Calculated properties

Within r²SCAN-D4/SMD//B3LYP-D4, aqueous-phase scission of the tin–oxygen bond in Sn(OH)F2-OSn(OH)3 (a molecular model for SnO2) by HCl (3 further explicit waters, etchant at 1 mol/L, its parts already together, a path on which the metal first binds the new group) (remark: this method missed its lab check; the metal has fewer neighbors than in many solids, so may react far more easily than its film; the metal may hold too few waters; ωB97M-V's barriers on metals are below measured ones; forms with a further bridge, which can be much lower, were left out) is found to have a ΔG‡(25 °C, largest rise from reactants or any earlier minimum) of 58.8 kJ/mol and a log10 of the Eyring rate constant per bond (s⁻¹) at 25 °C and 1 M preassociated etchant of 2.5. gaseous MoCl5(OSiMe3)⁺ (doublet, cation of: pentachloro(trimethylsiloxo)molybdenum) was studied in ωB97X-D3(BJ) (remark: the ion is at best metastable), where its Hirshfeld partial charge on molybdenum equals 0.81 e, its least positive Hirshfeld charge at a single Cl center equals -0.05 e, its most positive stockholder (Hirshfeld) charge of any Cl atom equals 0.02 e, its Hirshfeld charge of the trimethylsilanolate ligand equals 0.27 e, its Hirshfeld spin on Mo equals 0.00 and its lowest Hirshfeld spin population on a single Cl atom equals 0.00. N on O's site in rhombohedral LaAlO3 (R-3c) (net spin 0 μB at charge +3 and 1 μB at charge +2, in a metastable form at charge +3) was studied in HISS (remark: a lower electronic state was found; one charge is never the lowest (negative U); such values missed their lab check), where its Franck–Condon shift dFC in charge state +3, from the geometry of charge state +2 equals 1.88 eV. The recoil ejection of Si(NH2)2 from the surface of rearranged amorphous Si3N4 with NH2 and NH, then modified by adding 1.7 HF per nm² (kick along the outward normal to the group Si(NH2)2 as a whole, which has 2 Si-N bonds to the surface and whose Si lies 1.98 Å below the highest atom, 1.16 nm² cell at 0 K) was studied in r²SCAN molecular dynamics (remark: not checked against measurements; may be off, as the trajectory didn't conserve energy well; a learned potential made the glass; the threshold for a recoil of one of its atoms alone could be quite different), where its min. recoil energy required for ejection equals 13.5 eV and its threshold recoil energy normalized to the frozen-atom removal energy equals 1.53. Within HSE06, Al2SiO5/GaN(0001) interface with a nearby oxygen vacancy (1.5 Å into the amorphous Al2SiO5 from interface 2, the N face, (000-1), of GaN against Al2SiO5, at a site bonded to 2 Al + 1 Si) (remark: one site in one model; one charge is only metastable; the defect moves or rebonds away from this site; its rebonding leaves an atom further out short of a bond; a lower structure may be missing; this method missed its lab check; includes rebonding) is found to have a ΔQ between the relaxed geometries of charge states +2 and 0 of 13.8 amu^½ Å. A surface W atom (bonded to 10 W, and to Si of the adsorbate; level with the adsorbate-free surface's top heavy atom) beside reacted SiH2 (split into Si (on W) and 2 × H (on W)) on bare W(110) (coverage 0.88 per nm²) was studied in r²SCAN+rVV10 (remark: other products may be lower), where its shortest W–W bond equals 2.67 Å, its length of the longest tungsten–tungsten bond equals 3.32 Å and its W(surface)-Si(adsorbate) bond distance equals 2.43 Å. the post-reaction complex of the gas-phase protolysis Hf(CH3O)4 + HBr → Hf(CH3O)3Br + CH3OH (singlet) was studied in ωB97M-V//ωB97X-D3(BJ) (remark: not checked against measurements), where its ΔH_298 with respect to the isolated reactants equals -99.4 kJ/mol. Within r²SCAN+rVV10, an O vacancy near the interface of Si4O5N2 on Si(001) (0.8 Å into the amorphous Si4O5N2 from interface 1, total charge 0, reaction: among the atoms of Si-Si + HF, a step that breaks F-H and forms Si-F and Si-H) (remark: one path at one site in one model; an end point may not be fully relaxed; may include a change elsewhere in the stack; not checked against measurements) is found to have an energy of the initial state with respect to the neutral site plus free HF of 0.10 eV. An O atom (bonded to 3 Ga; 3.74 Å from the defect) at interstitial H (charge -1; as H on metal; nearest metals Ga at 1.5 Å, Zn at 2.0 Å, Ga at 3.0 Å, Ga at 3.3 Å and Ga at 3.3 Å) in non-crystalline Ga-Zn oxide of metal composition Ga:Zn = 5:1 was studied in HSE06 on r²SCAN geometries (remark: such values missed their lab check; a learned potential made the glass; usually not the lowest form at this charge; includes a lasting rearrangement of the glass), where its ¹⁷O quadrupolar coupling constant C_Q equals 5.39 MHz. Within RPBE on rescaled r²SCAN geometries, an isolated 1.88 nm thick (101) slab of HfAl3 (I4/mmm) (D022 structure, 21 atomic layers, both faces Al-terminated and cut 0.90 Å above the next Al layer, 300 K, current along [1-1-1]) (remark: not checked against measurements; partly reconstructed from the ideal cut) is found to have a ballistic conductance per unit width at E − EF = -0.2 eV of 10.6 G₀/nm, a ballistic conductance per unit width at E − EF = -0.1 eV of 9.99 G₀/nm, a ballistic conductance per unit width at E − EF = +0.1 eV of 8.16 G₀/nm and a ballistic conductance per unit width at E − EF = +0.2 eV of 7.31 G₀/nm. an antiparallel bilayer of CdI2 sliding from AbC AcB to AbC BaC stacking (sites lettered from the bottom, anions in capitals) was studied in r²SCAN+rVV10 (remark: this method missed its lab check), where its Frenkel–Kontorova width of a shear-type domain wall equals 3.02 nm. Within binary-encounter-Bethe (BEB) theory on G0W0 levels//ωB97X-D3(BJ), gaseous PbBr3 (name: lead tribromide) (remark: not checked against measurements; too low, as an outer core shell is left out) is found to have a σ_ion (total, electron impact, 70 eV) of 17.1 Å², a σ_ion (total, electron impact, 100 eV) of 15.7 Å², a σ_ion (total, electron impact, 200 eV) of 11.5 Å², a σ_ion (total, electron impact, 500 eV) of 6.31 Å² and a σ_ion (total, electron impact, 1000 eV) of 3.72 Å². An isolated 1.28 nm thick (0001) slab of WC (P-6m2) (9 atomic layers, both faces W-terminated, with 6.8 N atoms/nm² adsorbed in an ordered layer on the top face) was studied in PBEsol on rescaled r²SCAN geometries (remark: not checked against measurements), where its energy of adsorption per nitrogen atom from 1/2 N2, negative when bound, neglecting zero-point vibrations equals -1.98 eV. A Zn atom (bonded to 4 O; 2.43 Å from the defect) at interstitial H (charge -1; as a hydroxyl; nearest metals Zn at 2.3 Å, Zn at 2.4 Å, In at 3.0 Å, Ga at 3.0 Å and In at 3.0 Å) in amorphous InGaZnO4 generated with a cooling rate of 270 K/ps was studied in r²SCAN (remark: not checked against measurements; a learned potential made the glass; metals trap two of the electrons, and in HSE06 such forms are almost never as stable as charge +1; without the cell's charged background, about 0.2 eV higher per unit of positive charge; with the core hole its sign may differ), where its initial-state Zn 1s core-level binding energy shift relative to the Zn average in the defect-free film equals 0.13 eV and its defect-induced initial-state shift in the Zn 1s binding energy of the same atom equals 0.03 eV. La2O3(0001) (hexagonal), starting from the bare surface, with 3.3 O per square nanometre exchanged for 2 Cl apiece (1.20 nm² cell) was studied in r²SCAN+rVV10 (remark: a rebuilt layer, which a real surface needn't reach), where its mean Bader charge before modification of surface La bonded to 3 Cl of the added atoms equals 2.09 e, its mean Bader charge of surface La bonded to 3 added Cl, after modification equals 2.07 e, its initial mean bond distance to back-bonded O neighbours, intact bonds, for surface La that takes up 3 added Cl equals 2.597 Å and its avg. La-O back bond length, modified surface, intact bonds, surface La with 3 added Cl equals 2.359 Å. Within r²SCAN+rVV10 on rev-vdW-DF2 geometries, an ordered monolayer of the carboxylic acid C12H24O2 (R-COOH → RCOO* + ½ H2, R = undecyl) on pristine Al(111) (4.15 molecules per nm², 2 per cell) (remark: not checked against measurements) is found to have a work function of the surface without the monolayer of 4.15 eV. Al(CH3)3 on acac-precovered Rh(111) (1.3 acac/nm²) (1.57 nm² cell, acac: acetylacetonate) was studied in rev-vdW-DF2, where its shortest Al-Rh distance (adsorbate Al, surface Rh) equals 2.45 Å, its shortest C-Rh distance (adsorbate C, surface Rh) equals 2.16 Å and its maximum Al-C bond length within the adsorbate equals 2.42 Å. Within HSE06, a Si dangling bond (backed by two Si and one O) with added O near the interface of SiO2 on Si0.75Ge0.25(001) strained to Si (0.8 Å into the Si0.75Ge0.25 from interface 2) (remark: one site in one model; the site was built around H, so may be tight; a lower structure may be missing; the passivant also bonds to other atoms; not checked against measurements) is found to have a ΔE(passivation) with O2 molecules as the source or sink of atoms, for εF at midgap in Si0.75Ge0.25 (negative values exothermic) of -3.39 eV and a passivation reaction energy (negative if exothermic) from H2O, releasing H2 (Fermi level at mid-gap of Si0.75Ge0.25) of -0.78 eV. Within HSE06, Ti on Hf's site next to interstitial H in HfSiO4 (I41/amd) (charge 0, spin 1/2, about C1 symmetry) is found to have a N↑ − N↓ summed over all H atoms of 0.01 electrons, a N↑ − N↓ summed over all Hf atoms of 0.00 electrons, a N↑ − N↓ summed over all O atoms of 0.07 electrons, a N↑ − N↓ summed over all Si atoms of 0.01 electrons and a N↑ − N↓ summed over all Ti atoms of 0.92 electrons. Within harmonic transition-state theory on rev-vdW-DF2, the splitting of surface-bound Ta(CH3)3Cl2 into adsorbed Ta(CH3)3Cl and one chlorine adatom on the silicon-terminated (10-12) face of TaSi2 precovered with 6.5 iodine atoms per square nanometer (1.53 nm² cell) (remark: this method missed its lab check on clean surfaces' barriers; the saddle has no imaginary mode on a rigid slab; the surface itself rearranges; the layer rearranges into a higher form than its reference, and a lower one may exist; the search may have missed a lower arrangement of the layer; the saddle is mainly another motion than the bond's breaking; may be too fast, as any rise to the separated fragments isn't counted) is found to have a log10 of the reactive uptake coefficient at 300 °C, excluding site blocking by the layer of -18.7. Within PBEsol on HSE06 geometries, Ge on Y's site next to Ge on Y's site in cubic Y2O3 (Ia-3) (charge +1, spin 1/2, on the Y site with 6 O at a mean 2.28 Å and the Y site with 6 O at a mean 2.28 Å, about C1 symmetry, nucleus: Ge with 4 O at 1.77 to 1.81 Å, part of the defect, 3.89 Å from the atom with the most spin) (remark: this charge is never the stable one) is found to have a nuclear quadrupole coupling constant CQ of ⁷³Ge of 25.6 MHz and an atomic spin population (Voronoi partitioning) of 0.001 electrons. the dissociation of [Bi(C2H3O2)(H2O)6]²⁺ into [Bi(C2H3O2)(OH)(H2O)4]⁺, H2O and H⁺ in water (ligand, in any protonation state: acetate) was studied in DLPNO-CCSD(T)/CBS//B3LYP-D4 plus ωB97M-V/SMD solvation with no outer waters and a literature proton hydration energy (remark: the same calculation in ωB97M-V/SMD missed its lab check; the method's mean absolute error on like measurements is 4.4 log units), where its negative base-10 logarithm of the acid dissociation constant at 25 °C equals 0.1. inward diffusion of P at the Ni/Si-terminated NiSi(111) surface (axes b < a < c, 1.3 P atoms/nm², from its most stable site on the surface to that up to 2.15 Å deep) was studied in RPBE + harmonic transition-state theory on rescaled rev-vdW-DF2 geometries and vibrations (remark: not checked against measurements; the saddle leads to a state with a displaced host atom), where its log₁₀ k (T = 200 °C, k in s⁻¹) equals -22.6, its log₁₀ k (T = 300 °C, k in s⁻¹) equals -16.5 and its log₁₀ k (T = 400 °C, k in s⁻¹) equals -12.2. Within DD-r²SCAN, a C–Li defect pair (C_{O}–Li_{i}) in alpha-quartz SiO2 (P3_221) (in its lowest form at each charge) (remark: the supercell may bias an open shell's anisotropy; not checked against measurements) is found to have a slope of the defect formation energy versus biaxial strain in the (001) plane (tensile positive) for charge state 0 of -51 meV/%, a lowest slope of formation energy vs. tensile strain among defect orientations, uniaxial stress along [100], charge 0 of -52 meV/% and a maximum ∂E_form/∂ε over orientations, uniaxial tension along [100] with lateral relaxation, charge state 0 of -1 meV/%.